First-principles data

rhombohedral Si3C in No. 146, neutral Si vacancy (site 1 of 5), 48 atoms per supercell | DFT-r2SCAN | largest displacement of a host atom: 1.955 Å
monoclinic YLuGe2O7 in No. 5, neutral interstitial H atom, 33 atoms per supercell | DFT-PBEsol | largest displacement of a host atom: 0.793 Å